Relaxed structures from a DFT study of these cases:
- a top In atom (originally bonded to 5 O) carrying 3 Cl and 1 py (the surface has 3 H on its O atoms; py = pyridine) on bare bixbyite In2O3(111)
- the reaction InCl3(py)* + pyridine(g) → InCl3(py)2* (py = pyridine) at a top In atom (originally bonded to 5 O) on bare bixbyite In2O3(111)
- the reaction InCl3(py)2* + 3 H* (on O) → In vacancy holding 3 H + InCl3(py)2(g) (py = pyridine) at a top In atom (originally bonded to 5 O) on bare bixbyite In2O3(111)
- a top In atom (originally bonded to 5 O) carrying 3 Cl and 2 py (the surface has 3 H on its O atoms; py = pyridine) on bare bixbyite In2O3(111)
- the reaction In* + 3 HCl(g) + 2 pyridine(g) → In vacancy holding 3 H + InCl3(py)2(g) (py = pyridine) at a top In atom (originally bonded to 5 O) on bare bixbyite In2O3(111)
- the etch reaction 1/2 In2O3(s) + 3 HCl(g) + 2 pyridine(g) → InCl3(py)2(g) + 1.5 H2O(g) (py = pyridine) of bulk In2O3 (Ia-3)

They can include metastable forms and reference structures, such as a clean host or a free molecule. Learned potentials proposed many of the starting structures, and made any amorphous part.

A slab (C10Cl3H13In48N2O72), relaxed in r2SCAN+rVV10 with the first 40 atoms held:
148
Lattice="14.3236 0 0 -7.1618 12.4046 0 0 0 27.5" pbc="T T F"
O -0.072 6.263 6
O 1.769 9.211 6
O -1.705 9.331 6
O 3.417 6.011 6.369
O -3.668 6.436 6.37
O 0.243 12.359 6.369
O 10.505 0.03 6.508
O 8.788 2.981 6.468
O 1.933 3.287 6.508
O 5.347 3.3 6.468
O 7.343 6.12 6.468
O 9.039 9.083 6.508
In -0.003 8.268 6.784
In 6.966 1.944 6.857
In 9.152 5.06 6.857
In 5.36 5.396 6.857
In -1.804 5.543 6.966
In 3.259 8.071 6.965
In -1.463 11.191 6.966
In 10.611 2.016 7.104
In 3.6 2.203 7.105
In 1.517 5.307 7.093
In 7.267 8.181 7.105
In -3.327 8.433 7.094
In 1.802 11.065 7.093
In 0.326 2.225 7.333
In -5.4 11.005 7.333
In 5.066 11.575 7.333
O 1.904 0.682 7.372
O 12.775 1.308 7.37
O 6.798 10.41 7.373
O 5.116 0.781 7.595
O 11.085 4.04 7.595
O 5.277 7.579 7.595
O -0.346 4.232 7.854
O 3.665 9.989 7.854
O -3.326 10.585 7.854
O 1.596 7.308 8.069
O -1.633 7.364 8.07
O 0.03 10.133 8.069
O 7.241 2.179 8.948
O 8.773 5.15 8.939
O 5.43 5.059 8.972
O 10.525 1.805 9.221
O 3.485 2.378 9.248
O 7.476 8.204 9.232
O 1.964 4.839 9.399
O -3.918 8.304 9.36
O 1.966 11.626 9.365
O 0.302 1.984 9.465
O -5.585 11.142 9.479
O 5.275 11.678 9.472
In 10.526 3.986 9.729
In 2.054 0.837 9.8
In 5.371 1.322 9.794
In 12.576 1.362 9.827
In 5.578 7.115 9.76
In 6.844 10.215 9.812
In 0.006 4.136 9.964
In 7.136 4.129 9.97
In -3.559 10.333 9.972
In 3.565 10.329 9.98
In 1.748 6.893 10.103
In 8.966 6.97 10.144
In -2.047 7.443 10.117
In 0.285 10.449 10.125
In 8.724 1.138 10.164
In 3.824 4.235 10.32
O -0.289 6.267 10.45
O 1.873 8.981 10.497
O -1.589 9.555 10.509
O -1.941 3.4 10.573
O 5.173 9.026 10.586
O -3.243 12.381 10.612
O 10.812 5.867 10.675
O 6.833 0.066 10.763
O 3.79 6.448 10.757
O 5.57 3.102 11.035
O 8.885 3.243 10.95
O 7.098 6.082 10.992
O 1.637 0.972 11.855
O 12.708 0.969 11.885
O 7.117 10.544 11.86
O 0.277 4.048 12.094
O -3.792 10.112 12.127
O 3.477 10.681 12.111
O 9.13 0.733 12.267
O 9.21 7.531 12.312
H 6.461 2.59 12.433
O 3.161 4.253 12.428
O -1.96 7.515 12.369
O 0.296 10.256 12.508
In -0.373 6.05 12.594
O 1.47 7.005 12.638
In 2.055 9.123 12.638
In -1.778 9.606 12.7
In 10.725 6.081 12.801
In -3.872 12.229 12.76
In 7.195 0.023 12.879
In -1.543 2.975 12.857
In 3.552 6.27 12.865
In 5.337 9.601 12.852
In 11.057 0.189 13.012
In 1.74 2.794 12.973
In 9.05 2.905 13.017
In 7.423 6.416 13.047
In 8.624 9.504 12.957
In 14.301 0.02 13.102
O 6.994 2.216 13.191
H 5.477 4.647 13.23
H 4.204 2.257 13.514
O -1.963 4.985 13.461
O 8.975 4.998 13.463
O 3.781 8.249 13.459
O 10.921 2.258 13.639
O 5.512 5.558 13.563
O 6.937 8.363 13.622
O -1.908 11.73 13.648
O 3.453 1.728 13.818
O -5.481 11.374 13.877
O 0.055 2.004 13.964
O 5.405 11.459 13.954
H 6.019 2.25 14.96
Cl -1.799 8.983 15.139
Cl 0.806 12.129 15.272
H 2.787 0.994 15.842
In -1.733 11.552 15.814
H 5.697 4.526 15.867
C 5.6 2.394 15.951
C 2.369 0.091 16.269
N -3.959 11.455 16.397
H 0.399 0.888 16.462
C 5.434 3.667 16.474
C 1.031 0.024 16.622
N 5.27 1.294 16.638
C -4.442 10.297 16.873
H -3.729 9.489 16.978
C 7.688 11.225 17.086
C -5.773 10.143 17.215
H 6.636 11.126 17.325
H 8.201 9.185 17.576
C 4.919 3.803 17.754
C 4.786 1.423 17.883
Cl -1.093 10.749 17.995
H 4.774 4.784 18.19
H 4.564 0.5 18.404
C 4.599 2.659 18.473
H 4.206 2.715 19.48

A slab (C10Cl3H13In48N2O72), relaxed in r2SCAN+rVV10 with the first 40 atoms held:
148
Lattice="14.3236 0 0 -7.1618 12.4046 0 0 0 27.5" pbc="T T F"
O -0.072 6.263 6
O 1.769 9.211 6
O -1.705 9.331 6
O 3.417 6.011 6.369
O -3.668 6.436 6.37
O 0.243 12.359 6.369
O 10.505 0.03 6.508
O 8.788 2.981 6.468
O 1.933 3.287 6.508
O 5.347 3.3 6.468
O 7.343 6.12 6.468
O 9.039 9.083 6.508
In -0.003 8.268 6.784
In 6.966 1.944 6.857
In 9.152 5.06 6.857
In 5.36 5.396 6.857
In -1.804 5.543 6.966
In 3.259 8.071 6.965
In -1.463 11.191 6.966
In 10.611 2.016 7.104
In 3.6 2.203 7.105
In 1.517 5.307 7.093
In 7.267 8.181 7.105
In -3.327 8.433 7.094
In 1.802 11.065 7.093
In 0.326 2.225 7.333
In -5.4 11.005 7.333
In 5.066 11.575 7.333
O 1.904 0.682 7.372
O 12.775 1.308 7.37
O 6.798 10.41 7.373
O 5.116 0.781 7.595
O 11.085 4.04 7.595
O 5.277 7.579 7.595
O -0.346 4.232 7.854
O 3.665 9.989 7.854
O -3.326 10.585 7.854
O 1.596 7.308 8.069
O -1.633 7.364 8.07
O 0.03 10.133 8.069
O 7.244 2.171 8.953
O 5.442 5.056 8.97
O 8.785 5.148 8.953
O 10.523 1.806 9.228
O 3.481 2.382 9.245
O 7.48 8.203 9.235
O 1.961 4.843 9.403
O -3.921 8.289 9.354
O 1.967 11.634 9.37
O 0.3 1.989 9.463
O -5.594 11.153 9.468
O 5.284 11.677 9.474
In 10.524 3.986 9.74
In 2.053 0.842 9.802
In 5.369 1.321 9.795
In 12.578 1.363 9.825
In 5.59 7.115 9.759
In 6.858 10.215 9.841
In -3.584 10.333 9.947
In 0.006 4.136 9.964
In 7.138 4.125 9.98
In 3.575 10.334 9.974
In 1.747 6.892 10.108
In -2.056 7.426 10.11
In 0.29 10.448 10.122
In 8.721 1.134 10.184
In 8.963 6.972 10.17
In 3.829 4.234 10.317
O -0.308 6.268 10.458
O 1.881 8.989 10.471
O -1.595 9.533 10.477
O -1.942 3.403 10.576
O 5.182 9.029 10.592
O -3.241 12.381 10.606
O 10.825 5.871 10.706
O 3.804 6.447 10.74
O 6.826 0.054 10.776
O 5.569 3.097 11.031
O 8.881 3.226 10.968
O 7.098 6.078 11.008
O 1.616 0.955 11.849
O 12.712 0.973 11.884
O 7.15 10.532 11.892
O 0.284 4.045 12.094
O -3.855 10.119 12.054
O 3.483 10.686 12.101
O 9.1 0.712 12.316
O 9.213 7.52 12.33
O 3.157 4.259 12.424
H 6.438 2.57 12.478
O -1.932 7.533 12.46
O 0.302 10.232 12.52
In -0.346 6.043 12.6
O 1.502 6.999 12.552
In 2.074 9.117 12.604
In -1.829 9.591 12.614
In 10.716 6.08 12.835
In 3.579 6.267 12.845
In 5.362 9.604 12.848
In -3.89 12.197 12.754
In 7.161 0.006 12.896
In -1.541 2.979 12.852
In 11.06 0.195 13.001
In 1.764 2.776 12.965
In 9.013 2.893 13.042
In 14.302 0.023 13.118
In 7.422 6.414 13.071
In 8.656 9.495 13.06
O 6.953 2.185 13.239
H 5.481 4.639 13.381
O 3.8 8.252 13.442
H 4.296 2.201 13.457
O -1.952 4.996 13.483
O 8.968 4.984 13.475
O 10.913 2.266 13.62
O 5.506 5.582 13.603
O 6.941 8.36 13.645
O -1.884 11.504 13.612
O 3.515 1.691 13.707
O -5.487 11.41 13.931
O 0.063 2.024 13.963
O 5.394 11.463 13.951
Cl -3.438 9.156 15.07
H -1.691 7.473 15.303
N -0.135 8.824 15.378
Cl 0.561 12.286 15.418
C -0.626 7.579 15.455
C 1.179 8.988 15.601
H 1.542 10.01 15.573
C 0.164 6.469 15.735
In -1.636 10.904 15.694
H -0.306 5.492 15.784
C 2.037 7.938 15.9
C 1.52 6.652 15.967
H 3.087 8.141 16.056
H 2.163 5.812 16.208
H -4.676 11.451 16.153
N 4.184 0.22 16.287
C 2.859 0.037 16.37
H 5.774 1.532 16.422
C 4.699 1.435 16.52
H 0.929 0.901 16.683
C 1.996 1.078 16.672
C 2.527 2.331 16.931
C 3.903 2.512 16.861
H 4.363 3.472 17.054
H 1.872 3.157 17.185
Cl -1.286 10.31 17.966
